DFT results

crystal & symmetry & functional & magnetic moment [μB per atom] \\
\hline
Ge$_2$VSbSe$_5$ & P3m1, #156 & rev-vdW-DF2 & 0.22 \\